Simulation summary

According to PET-OMat-S+D3(BJ) (machine-learned potential), the scandium indium nitride Sc4In3N7 in Immm, no. 71 has a lowest optical phonon at the zone centre (negative if imaginary) of 88.85 cm⁻¹, a mean lattice thermal conductivity at 300 K of 11.11 W/(m K) and a mean lattice thermal conductivity at 300 K with a single isotope of each element of 11.12 W/(m K).

At the MACE-MPA-0 (machine-learned potential) level, the potassium silver zinc oxide KAgZn3O4 in Cm, no. 8 (+0.8% biaxial strain in the (010) plane) (remark: without LO-TO splitting) shows a top optical phonon of 515 cm-1.

At the DFT-r2SCAN level, AlInGa2As3Sb in Amm2, no. 38 (+4.5% biaxial strain in the (001) plane) shows a longest distance from In to its first shell of neighbours of 2.732 Å and a strain normal to the (001) plane of -4.372 %.

At the MS2 level, magnesium nitride chloride in P63/mmc, no. 194 shows a computed band gap of 2.89 eV.

According to DFT-HSE06, the strontium gallium aluminum selenide SrGaAlSe4 in P4/nbm, no. 125 has a lowest optical phonon at the zone centre (negative if imaginary) of 50.02 cm⁻¹.

At the DFT-PBEsol level, CaMgZnAl in F-43m (at 1.5 GPa) shows a volume of 20.0 Å³/atom.

At the DFT-PBEsol level, RuCu in P4mm (remark: without LO-TO splitting) shows a top optical phonon of 266 cm-1.

At the HSE12s level, intermetallic Ti4PdAg3 in P4/mmm, no. 123 (on the lattice of Sc4PdAg3) shows a net moment of 0.80 μB/atom.

At the HSE12s level, the scandium nickel silicide Sc2Ni2Si in Immm, no. 71 shows a lowest optical phonon at the zone centre (negative if imaginary) of 164.3 cm⁻¹.

According to MS-PBEl, W4Ag in I4/m (remark: doubtful: it includes the strain energy of another functional's geometry) has an energy of formation of 0.48 eV/atom.

According to DFT-PBEsol, the indium gallium yttrium nitride InGaY2N4 in R3m, no. 160 (+3.6% uniaxial strain along [11-20], other dimensions held) has a lowest optical phonon at the zone centre (negative if imaginary) of 51.17 cm⁻¹.

According to DFT-PBEsol, the indium aluminum antimonide InAl6Sb7 in R3m, no. 160 has a density of 4.477 g/cm³, a mean distance to the nearest neighbour of 2.673 Å, a lattice constant a of 4.390 Å, a lattice constant c of 75.27 Å and a mean distance from the Sb site to its 4 nearest neighbours of 2.689 Å.

According to DFT-HSE06, the potassium sodium gold antimonide KNa2Au3Sb2 in R-3m, no. 166 has a density of 7.053 g/cm³, a mean distance to the nearest neighbour of 2.977 Å, a lattice constant a of 5.942 Å, a lattice constant c of 21.24 Å and a mean distance from Sb to its 3 nearest neighbours of 2.692 Å.

According to DFT-HSE06, Y3AsTe2 in P-3m1, no. 164 (+1.5% biaxial strain in the (0001) plane, other dimensions held) has a density of states within about 0.2 eV of the Fermi level of 0.404 states/eV per atom, an energy relative to the unstrained cell of 5.869 meV/atom and a mean in-plane stress, positive in tension of 2.198 GPa.

At the WC level, L12 PtNi3 in Pm-3m, no. 221 (+0.5% biaxial strain in the (001) plane) shows a density of states within about 0.2 eV of the Fermi level of 1.637 states/eV per atom, a mean Fermi velocity of 2.539 10⁵ m/s, a spin polarisation near the Fermi level of -63.05 % and a largest spin moment on one atom of 0.720 μB.

At the AM05 level, BaSr2CaPt in P4/mmm shows an energy of formation of -0.34 eV/atom.

At the SOGGA level, B2NP in R3m, no. 160 (-0.75% biaxial strain in the (0001) plane) shows a density of states within about 0.2 eV of the Fermi level of 0.051 states/eV per atom, an energy relative to the unstrained cell of 1.649 meV/atom and a mean in-plane stress, positive in tension of -3.713 GPa.

At the r²SCAN+SOC level, Nb2Cr3Mo in R-3m (-1% biaxial strain in the (0001) plane) shows a volume of 14.5 Å³/atom.

At the DFT-HSE06 level, L10 NbIr (-1.6% biaxial strain in the (110) plane) shows a computed band gap of 0.00 eV. Experimentally, unstrained NbIr (phase not stated) has a band gap of 0 eV (a metal, no gap).

At the SevenNet-l3i5 (machine-learned potential) level, TiCuAl4 in Cmmm (remark: without LO-TO splitting) shows a top optical phonon of 406 cm-1.

According to HISS, indium tantalate in Cmmm, no. 65 (+3% shear strain between [010] and [100]) has a computed band gap of 4.99 eV.

According to revTPSS, thortveitite-type yttrium disilicate (-1% biaxial strain in the (001) plane) has a computed band gap of 5.14 eV.

At the AM05 level, niobium diphosphide in C2/m, no. 12 (-0.5% biaxial strain in the (001) plane) shows a computed band gap of 0.00 eV.

According to DFT-PBEsol, ZnCd4SSe4 in Imm2, no. 44 has a volume of 26.2 Å³/atom.

At the DFT-r2SCAN level, tungsten monohydride in P63/mmc, no. 194 (-3% biaxial strain in the (0001) plane) shows a lattice constant a of 2.840 Å, a lattice constant c of 4.840 Å, a density of 18.16 g/cm³, a mean distance to the nearest neighbour of 2.038 Å, a shortest distance from W to its first shell of neighbours of 2.038 Å and a longest distance from W to its first shell of neighbours of 2.038 Å.

At the SOGGA level, the lanthanum yttrium sulfide LaYS2 in R-3m, no. 166 shows a density of states within about 0.2 eV of the Fermi level of 0.512 states/eV per atom, a mean Fermi velocity of 6.331 10⁵ m/s, a Drude plasma energy (mean over directions) of 5.626 eV, a Drude plasma energy (in the basal plane) of 5.530 eV, a Drude plasma energy (along c) of 5.814 eV and a resistivity times mean free path, ρλ (mean over directions) of 12.21 10⁻¹⁶ Ω m².

According to r²SCAN+rVV10, intermetallic Mn2FeRu in Pmm2, no. 25 (at 4 GPa) has a volume of 10.9 Å³/atom.

At the HSE06+D3(BJ) level, LuHBr2 in P63/mmc, no. 194 shows an energy of formation of -1.82 eV/atom.

At the AM05 level, the strontium magnesium antimonide Sr2MgSb2 in Cmc21, no. 36 shows a bulk modulus of 33 GPa.

At the DFT-PBEsol level, the cadmium beryllium zinc sulfide CdBeZn2S4 in P3m1, no. 156 shows a lowest optical phonon at the zone centre (negative if imaginary) of 43.18 cm⁻¹, a mean electronic relative permittivity of 5.966, a long-wavelength refractive index (mean over directions) of 2.442 and a birefringence (extraordinary less ordinary index) of 0.087.

According to PET-OMAD-S (machine-learned potential), intermetallic Cu2Ga3 in P-3m1, no. 164 (+0.75% uniaxial strain along [0001]) has a volume of 14.9 Å³/atom.

According to OFR2, the titanium nitride Ti4N3 in I4/mmm, no. 139 has a density of states within about 0.2 eV of the Fermi level of 0.541 states/eV per atom.